Computed values

clean Si(111)-2×2 with adatoms, band of the Si-Cl stretch of Cl bonded to Si (2 modes per cell) at the reacting site after the step SiH2Cl2(g) → SiH2Cl* + Cl* (at an adatom and the nearest rest atom (bare Si and bare Si)), A_cell = 1.5 nm² | rev-vdW-DF2 (remark: not checked against measurements; the product may have lower forms) | IR intensity per cell with the field normal to the surface: 70 km/mol